DFT results

LDA+SOC predicts that SnGe4Si [Imm2, #44] has a heat of formation of 0.06 eV atom⁻¹.